compound  symmetry  system  theory  ionization potential [eV]
CaMgGe2O6  C2/c  (110) surface  r2SCAN  7.37
Na$_{2}$S$_{5}$  #62  (010) slab  r2SCAN  5.42
CsFeMoO$_{5}$  #33  (100) slab  r2SCAN  5.84
CsAgI$_{2}$  #63  (001) slab  r2SCAN  5.61
MnVF$_{4}$  #65  (100) slab  r2SCAN+U  4.53
Sn$_{2}$Sb$_{2}$Se$_{5}$  #164  (0001) slab  r2SCAN+rVV10  5.34
SrCO$_{3}$  #194  (11$\bar{2}$2) slab  r2SCAN  5.20
CsPdF$_{4}$  #15  (100) slab  r2SCAN  4.49
Cs$_{3}$MgInSn$_{3}$  #62  (011) slab  r2SCAN  1.84
GaSn$_{2}$Sb  #156  (11$\bar{2}$0) slab  r2SCAN+rVV10  4.56
MgSnSb$_{2}$  #122  (110) slab  r2SCAN+rVV10  5.06
FrAu  #221  (110) slab  r2SCAN  3.94
Tl2BeSnTe4  I-42m  (110) surface  r2SCAN+rVV10  4.57
Ba$_{3}$Sc$_{4}$O$_{9}$  #148  (01$\bar{1}$2) slab  r2SCAN  4.33
In$_{3}$Ti$_{2}$S$_{8}$  #44  (110) slab  r2SCAN  5.32
BaSn$_{2}$As$_{2}$  #105  (100) slab  r2SCAN+rVV10  2.96
BeCN$_{2}$  #122  (110) slab  r2SCAN+rVV10  6.82
Ba2TcO4  I4/mmm  (001) surface  r2SCAN  2.20
GeO$_{2}$  #14  (101) slab  r2SCAN  8.63
CdPo  #58  (010) slab  r2SCAN  5.24
LiAl(SeO$_{4}$)$_{2}$  #12  (001) slab  r2SCAN  7.51
Fe2GeO5  P42/mbc  (112) surface  r2SCAN  6.51
ZnAl2S4  P21  (001) surface  r2SCAN  6.97
LuBi$_{2}$Pa$_{3}$O$_{12}$  #12  (100) slab  r2SCAN  6.52